GGA-PBE predicts that ScNi5 [P6/mmm] has a near-Fermi-level density of states (DOS, window half-width ≈ 0.2 eV) of 0.996 states/eV per atom, a spin polarisation near the Fermi level of -30.30 % and a highest spin moment of any atom of 0.367 μB. DFT-LDA gives trigonal Al₃P₂As [P3m1] (+1.6% biaxial strain in the (0001) plane) a hole effective mass (harmonic mean over directions) of 0.300 m_0, a strain energy E_s of 5.967 meV per atom and an avg. in-plane stress (+ = tension) of 2.814 GPa. GGA-PBE predicts that a sheet of MoSeTe (+2.4% biaxial strain in its plane) has a lowest q = 0 optical phonon frequency ν_opt (minus sign if imaginary) of 131.3 cm-1. PET-MAD-S 1.6 (machine-learned potential) gives hexagonal Cd₂Ag₃In₃ [P6̄m2] a bulk modulus B_0 of 60 GPa.